{"compound": "monoclinic HfO2", "space_group": "P21/c", "system": "(010) surface, 5.2 Å film", "method": "PBE0@PBE", "conduction band minimum below the vacuum level [eV]": 1.32, "experimental value": "HfO2 (phase not stated): electron affinity = 2.7 eV"}
{"compound": "InAlB2Sb4", "space_group": "Cm", "system": "(010) surface, t_film = 10.1 Å", "method": "r2SCAN", "conduction band minimum below the vacuum level [eV]": 4.41}
{"compound": "Sn3GeS4Se4", "space_group": "P3m1", "system": "atomically thin sheet, 1L", "method": "vdW-DF-C09", "remark": "doubtful", "conduction band minimum below the vacuum level [eV]": 5.71}
{"compound": "ordered Sn0.5Si0.5O2", "space_group": "P-42_1m", "system": "(100) surface, t_film = 9.1 Å", "method": "PBEsol+D3(BJ)", "conduction band minimum below the vacuum level [eV]": 5.66}
{"compound": "3R-MoS2", "space_group": "R3m", "system": "sheet, 2 layers", "method": "LDA", "remark": "doubtful", "conduction band minimum below the vacuum level [eV]": 4.49, "experimental value": "MoS2 (P63/mmc): electron affinity = 4 eV"}
{"compound": "CsCl-type TlI", "space_group": "Pm-3m", "system": "(110) surface, t_film = 8.9 Å", "method": "LDA", "conduction band minimum below the vacuum level [eV]": 4.14, "experimental value": "TlI (Cmcm): electron affinity = 3 eV (p-type)"}
{"compound": "CdS", "system": "slab model of the (11-20) surface, ca. 8 Å thick, outermost sulfur exchanged for selenium", "method": "PBEsol", "conduction band minimum below the vacuum level [eV]": 4.17}
{"compound": "B1 NaF", "system": "(001) surface, t_film = 6.8 Å", "method": "r²SCAN+D3(BJ)", "conduction band minimum below the vacuum level [eV]": 0.54}
{"compound": "CaF2", "system": "slab model of the (010) surface, approximately 8 Å thick", "method": "PBE", "conduction band minimum below the vacuum level [eV]": 2.28}
{"compound": "ordered Ba0.5Ca0.5F2", "space_group": "R-3m", "system": "(11-20) surface, t_film = 10.3 Å", "method": "PBE0@PBE", "conduction band minimum below the vacuum level [eV]": 0.43}
{"compound": "CdPSe3", "space_group": "R-3", "system": "atomically thin sheet, 1L", "method": "PBEsol+D3", "conduction band minimum below the vacuum level [eV]": 4.17}
{"compound": "zircon-type HfSiO4", "system": "(110) surface, t_film = 11.6 Å", "method": "revPBE", "conduction band minimum below the vacuum level [eV]": 2.94}